Computed values

Compound, Space group, System, Theory, Remark, Result
low-cristobalite SiO₂(101) (single-silanol coverage: 4.9 nm⁻²), -, "band of the torsion of OH bonded to Si (mixed with the symmetric N-C stretch of CH3 bonded to N; rock of CH3 bonded to N; one mode per cell) at the reacting site after the step O-H* + SiMe2(NMe2)2 → O-SiMe(NMe2)2* + CH4, 1.6 nm² surface cell", rev-vdW-DF2, such values missed their lab check in r2SCAN+rVV10; the product may have lower forms, band position (harmonic approximation) 986 cm^-1
clean GaAs(110) slab, -, "band of the antisymmetric C-H stretch of CH3 bonded to N (the lower in wavenumber of 2 such; 2 modes per cell) at the reacting site after the step SiMe3(NMe2) → SiMe3* + NMe2*, 1.4 nm² surface cell", rev-vdW-DF2, the product may have lower forms, intensity-weighted average harmonic wavenumber 2862 cm^-1
adsorbate-free Mo(110), -, "band of the antisymmetric Si-C stretch of CH3 bonded to Mo and Si (one mode per cell) at the reacting site before the step F* + SiMe3* → SiMe3F (earlier: SiMe3F dissociates at its bond to F), 1.1 nm² surface cell", GGA-PBEsol, such values missed their lab check in r2SCAN+rVV10, band position (harmonic approximation) 634 cm^-1
β-N₄Si₃, "P6₃/m, no. 176", "B–P complex (BSi–PSi), charge +1, C1 symmetry, local vibrational mode: the 2nd highest of 2 found about its light atoms, in a phonon gap", RPBE at r2SCAN's lattice, "its lab check passed, but had no case like this; the defect has a further local mode, which wasn't calculated; may lie within the host's longitudinal optical band", "harmonic vibrational frequency (84-site supercell, single k-point) 770 cm^-1"
amorphous InGaZnO₄ surface carrying 6.9 × 10¹⁴ OH/cm², -, "band of the twist of SiH2 bonded to two O (mixed with the bend of OH bonded to two Zn; one mode per cell) at the reacting site after the step O-H* + O-SiH2(NEt2)* → (O)2SiH2* + HNEt2 (earlier: SiH2(NEt2)2 binds at O-H and loses NEt2 as HNEt2), 1.2 nm² surface cell", GGA-PBEsol, "such values missed their lab check in r2SCAN+rVV10; one small patch, and a learned potential made the glass; the product may have lower forms", band position (harmonic approximation) 699 cm^-1
α-GaN, -, "Si–F complex (Si(Ga)–Fᵢ), charge 0, Cs symmetry, local vibrational mode: the 2nd highest of 10 found about its light atoms", RPBE at r2SCAN's lattice, further local modes may be missing, harmonic wavenumber ν̃ 780 cm^-1
hexagonal La₂O₃, "P3̄m1, no. 164", "Ge–N complex (GeLa–NO), charge 0, at a 4-fold site of O, C1 but nearly Cs symmetry, local vibrational mode: the highest of 2 found about its light atoms, mainly a stretch of Ge-N", HSE06 at r2SCAN's lattice, "its lab check passed, but had no case like this", harmonic wavenumber ν̃ 776 cm^-1
zinc-blende AlAs, "F4̄3m, no. 216", "O-on-As substitution (OAs), charge -1, Cs symmetry, local vibrational mode: the 7th highest of 8, mostly of atoms other than the defect's O, in a phonon gap", r²SCAN, "its lab check passed, but had no case like this", harmonic wavenumber ν̃ 227 cm^-1; harmonic frequency ω with the defect oxygen atom labeled as ¹⁸O instead of ¹⁶O 227 cm^-1
adsorbate-free Al(111), -, "band of the C-O stretch of CO bonded to Ru (the lower in wavenumber of 2 such; one mode per cell) at the reacting site after the step Ru(dmbd)(CO)3 → Ru(dmbd)(CO)2* + CO* (dmbd = 2,3-dimethylbutadiene), 1.1 nm² surface cell", rev-vdW-DF2, such values missed their lab check in r2SCAN+rVV10; the product may have lower forms, band position (harmonic approximation) 1903 cm^-1
"(OH + H)/AlN(101̄0) at full coverage (one OH atop each surface Al, one H atop each surface N)", -, "band of the O-H stretch of weakly hydrogen-bonded OH bonded to Al (one mode per cell) at the reacting site after the step O-H* + MoO2Cl2 → O-MoO2Cl* + HCl, 0.9 nm² surface cell", r2SCAN+rVV10, the product may have lower forms, band position (harmonic approximation) 3778 cm^-1; harmonic wavenumber after deuteration (H → D) 2750 cm^-1
hydroxyl-covered (0001) face of alpha-Al₂O₃ with 15.3 bridged OH groups/nm², -, "gain peak (mostly the O-H stretch of weakly hydrogen-bonded OH bonded to two Al) in the infrared difference spectrum (after less before, reacting groups only, field normal to the surface, 20 cm-1 line width) of the step O-H* + HfI4 → O-HfI3* + HI, 1.4 nm² surface cell", r2SCAN+rVV10, such values missed their lab check in r2SCAN+rVV10; the product may have lower forms, band position (harmonic approximation) 3752 cm^-1
hydroxylated m-HfO₂(1̄11) with 2.3 terminal and 2.3 bridging OH groups per nm², -, "band of the Hf-O stretch of OH bonded to Hf (one mode per cell) at the reacting site before the step O-H* + SiH3(NSi2H6) → O-SiH3* + disilazane, 1.3 nm² surface cell", GGA-PBEsol, "such values missed their lab check in r2SCAN+rVV10; less sure, as it couples to atoms that were held", band position (harmonic approximation) 513 cm^-1